Computed values

formula; space group; system; functional; remark; specific surface energy [J m-2]
tetragonal calcium zinc tin arsenide (CaZnSn2As4); No. 82; (101) surface; r2SCAN+rVV10; may be polar; 0.71